| crystal | symmetry | case | theory | remark | result | experimental value |
|---|---|---|---|---|---|---|
| Cu2SiSe3 | Cm | - | r²SCAN | - | lattice parameter a 6.765 angstrom; b lattice parameter 11.55 angstrom; c-axis lattice parameter 3.886 angstrom; density ρ 5.237 g/cm^3; nearest-neighbor distance averaged over all atoms 2.327 angstrom; Cu–neighbour distance averaged over the 4 closest atoms 2.399 angstrom | Cu2SiSe3 (β, monoclinic, Cc): density 5.15 g/cm³ |
| In2Ni6N | Fm-3m | V_Ni⁰, 36-site supercell | r²SCAN | - | mean outward relaxation of the nearest neighbours around the defect 0.103 angstrom; maximum host-atom displacement Δr_max 0.110 angstrom | - |
| GaCoZr2(110) surface | P2_1/m | 9.1 Å thick film | r2SCAN+rVV10 | doubtful: it includes the strain energy of another functional's geometry | E_surf 2.34 J m-2 | - |
| ordered Sc0.375In0.375Ga0.25N | C2/m | Ga_In⁰ (site 1 of 2), 48-site supercell | evGW0@r2SCAN | - | calculated largest energy gap near the Fermi level 2.240 eV; calculated HOMO-LUMO energy gap ΔEHL 2.240 eV | - |
| IrSrGe3 | Fmm2 | - | r²SCAN | - | lattice parameter a 6.326 angstrom; b lattice parameter 6.338 angstrom; c-axis lattice parameter 10.11 angstrom; density ρ 8.158 g/cm^3; nearest-neighbor distance averaged over all atoms 2.610 angstrom; average nearest-neighbor distance for germanium atoms 2.452 angstrom | - |
| GaIn5P3As3 | Cm | V_As⁰ (site 2 of 3), 36-site supercell | HSE06 | - | calculated largest energy gap near the Fermi level 1.041 eV; calculated HOMO-LUMO energy gap ΔEHL 0.000 eV | - |
| Mo2Ti3WC6 | C2/m | V_Ti⁰ (site 2 of 2), 36-atom supercell, referenced to the pure elements | r2SCAN+SOC | doubtful: it includes the strain energy of another functional's geometry | energy of formation 5.33 eV | - |
| ordered Cd0.4Hg0.2Zn0.4Se | R3m | P_Se (next to 3 Cd and 1 Zn), 1/20 substitution | BEEF-vdW | doubtful: the moment doesn't fit the electron count, so bands are partly filled on this k-mesh | net spin magnetisation per cell 0.553 μB; largest local magnetic moment (spin contribution) 0.106 μB | - |
| B3N2P(100) surface | I-4m2 | 8.3 Å thick film | HSE06 | - | calculated band-gap energy 1.01 eV | - |
| ordered Ta0.5Nb0.5W(110) surface | P4/mmm | 6.8 Å thick film | r2SCAN+SOC | - | E_surf 3.08 J m-2 | - |
| SnGeC3Si7 | Cm | - | PET-OMat-S (machine-learned potential) | - | Hill shear modulus 57.64 GPa; E_Hill 146.6 GPa; highest Γ-point phonon frequency of the simulation cell 717.9 cm⁻¹; formation energy referenced to the Cm phases of SnGe4Si7 and SnC4Si7 10.12 meV atom⁻¹; VRH Poisson's ratio 0.271; longitudinal wave speed cL in a polycrystal 6.970 km/s | - |
| MgRuRhSi | F-43m | - | SevenNet-l3i5 (machine-learned potential) | without LO-TO splitting | maximum zone-center phonon frequency (no LO-TO splitting) 300 cm⁻¹ | - |
| PdIrLaAs2 | P4/nmm | Sr_La, 1/8 substitution | BEEF-vdW | - | substitution energy E_sub 1.07 eV | - |
| InTi2N | P6_3/mmc | Se_N, 1/8 substitution | HSE06 | - | substitution energy E_sub 3.89 eV | - |
| Y3Sb2Te | - | film, in (10-10) orientation,, approx. thickness: 11 Å, orientation: {211} (parent cubic basis), substitution: Sc for outermost Y | PBEsol | - | D(E) averaged from about 0.2 eV below to about 0.2 eV above EF 0.744 states/eV per atom | - |
| ErHCl | R-3m | two-dimensional crystal, 1 ML | HSE06+D3(BJ) | - | net magnetic moment μ 1.01 Bohr magnetons per atom | - |
| K3Na2I5 | Immm | (010) surface, 13.7 Å film | GAM | doubtful: it includes the strain energy of another functional's geometry | E_surf 0.09 J m-2 | - |
| CoFe2Mn2 | R3m | - | r²SCAN | - | min. optical phonon freq. at Γ (imag. as negative) 114.0 cm⁻¹ | - |
| Zn6CuZr2 | - | film, in (0001) orientation,, film thickness ~11 Å, plane indexed on the ordered lattice, Ag replacing the outermost Zn atoms | r²SCAN | - | D(E) averaged from about 0.2 eV below to about 0.2 eV above EF 0.574 states/eV per atom | - |
| Al2InP2As(100) surface | I-4m2 | 4.0 Å thick film | HISS | doubtful: it includes the strain energy of another functional's geometry | E_surf 0.71 J m-2 | - |
| Ge5Si2C | Cmm2 | As_C, 1/4 substitution | WC | - | D(E) averaged from about 0.4 eV below to about 0.4 eV above EF 0.164 states/eV per atom | - |
| Zr5Sc4(110) surface | I4/mmm | 20.2 Å thick film | r²SCAN | - | D(E) averaged from about 0.2 eV below to about 0.2 eV above EF 1.386 states/eV per atom | - |
| VZr2S4Te2 | Cm | Li_i⁰, 27-atom supercell, referenced to the pure elements | rVV10 | - | energy of formation -2.19 eV | - |
| Y6P3TeSe2 | P-1 | Br_Se, 1/6 substitution | HSE06 | doubtful: it includes the strain energy of another functional's geometry | substitution energy E_sub 1.37 eV | - |
| FeNi2GeO6 | R3 | neutral Ge interstitial, 40-atom cell | r²SCAN | doubtful | D(E) averaged from about 0.4 eV below to about 0.4 eV above EF 0.066 states/eV per atom; spin polarization around the Fermi energy -42.85 %; net spin magnetisation per cell 36 μB; largest local magnetic moment (spin contribution) 3.980 μB | - |
| InAgNi2 | P-6m2 | Zn_In (9-fold site), 1/9 substitution | MS1 | - | D(E) averaged from about 0.4 eV below to about 0.4 eV above EF 0.964 states/eV per atom | - |
| Mg2ZrO4 | C2/m | (010) surface, 8.3 Å film | r²SCAN | - | IP 4.55 eV | - |
| ordered MgSe0.5Te0.5(11-20) surface | P3m1 | 13.2 Å thick film | mTASK | - | IP 6.26 eV | - |
| Al3Ga2RuSc3 | P31m | Sn_Ga, 1/6 substitution | optB88-vdW | - | D(E) averaged from about 0.4 eV below to about 0.4 eV above EF 0.512 states/eV per atom | - |
| σ-Ni2P2O7 | P21/c | (010) surface, 9.8 Å film | BEEF-vdW | not the ground state | electron affinity χ 6.24 eV | - |
| PdTaTiHf | P4mm | - | rMS-RPBEl | - | D(E) averaged from about 0.4 eV below to about 0.4 eV above EF 0.913 states/eV per atom | - |
| V2FeGa | Ama2 | neutral V-on-Ga antisite, 32-atom cell | r²SCAN | - | D(E) averaged from about 0.4 eV below to about 0.4 eV above EF 0.733 states/eV per atom | - |